First-principles data

1. rhombohedral BaNi2Si (barium nickel silicide) (space group R-3m), (11-20)-oriented surface, 12.0 Å thick film: N12 theoretical E_gap 0.0 eV
2. orthorhombic In3Te (indium telluride) (space group Pnma), (001)-oriented surface, 12.9 Å thick film: HSE06 theoretical E_gap 0.0 eV
3. trigonal Cr2SbTe6 (space group P-31m): HSE06 (remark: not the ground state) theoretical E_gap 0.0 eV
4. SrCuO4 (space group P-1): r²SCANh theoretical E_gap 2.0 eV
5. Pd6SnSb2 (space group P-62m), (10-10) surface, 12.9 Å film: WC theoretical E_gap 0.0 eV
6. (001) orthorhombic Ta-Rh compound TaRh2 surface (space group Pnma), 12.3 Å thick film: PBEsol theoretical E_gap 0.0 eV
7. (0001) trigonal Mg-In compound Mg2In7 surface (space group P-31m), 21.9 Å thick film: LDA theoretical E_gap 0.0 eV
8. HgZn3S4 (space group P3m1), (11-20) surface, 7.7 Å film: r²SCAN+rVV10 theoretical E_gap 2.2 eV
9. (001) monoclinic Sc-Ni-Cu compound Sc2NiCu6 surface (space group C2/m), 11.2 Å thick film: PBEsol theoretical E_gap 0.0 eV
10. orthorhombic CaCrO3 (calcium chromium oxide) (space group Pnma): optPBE-vdW (remark: not the ground state) theoretical E_gap 0.0 eV
11. (101) tetragonal Ga-Sn compound Ga6Sn surface (space group P4/nbm), 9.4 Å thick film: HSE03 theoretical E_gap 0.0 eV
12. NiCu4, (110) film, about 8 Å thick ({210} on the underlying cubic axes), with Ru for the outermost Cu: PBEsol+DMFT theoretical E_gap 0.0 eV
13. tetragonal BaSr3Bi2S (barium strontium bismuth sulfide) (space group I4mm): LDA theoretical E_gap 0.5 eV
14. monoclinic NaLiZnSe2 (sodium lithium zinc selenide) (space group C2/m): PBEsol theoretical E_gap 1.7 eV
15. InGaAl3Sb5 (space group Imm2), (010) surface, 4.4 Å film: HSEsol theoretical E_gap 1.6 eV
16. monoclinic NdY3S6 (neodymium yttrium sulfide) (space group P21/m), (001)-oriented surface, 10.6 Å thick film: HSE06 (remark: doubtful) theoretical E_gap 2.5 eV
17. rhombohedral InBiSe2 (indium bismuth selenide) (space group R3m), (11-20)-oriented surface, 6.3 Å thick film: PBEsol theoretical E_gap 0.3 eV
18. tetragonal Nb-V-Co compound NbVCo2 (space group P4/mmm): r²SCAN theoretical E_gap 0.0 eV
19. Sr2PdAg (space group P4/mmm), (110) surface, 10.6 Å film: HSE06 theoretical E_gap 0.0 eV
20. (100) tetragonal Ba-Zr-Ir compound BaZrIr surface (space group P4/nmm), 7.0 Å thick film: LDA theoretical E_gap 0.0 eV
21. orthorhombic Sr2TaNO3 (space group Cmcm): HSE06 theoretical E_gap 2.0 eV
22. hexagonal Sc-Pd-Pb compound ScPd6Pb2 (space group P-62m): HSE06 theoretical E_gap 0.0 eV
23. (100) monoclinic Ca-In-Bi compound Ca2In2Bi3 surface (space group C2/m), 8.1 Å thick film: HSE03 theoretical E_gap 0.0 eV
24. cubic neptunium monosulfide (NpS) (space group Fm-3m), (001)-oriented surface, 8.1 Å thick film: HSE06 theoretical E_gap 0.0 eV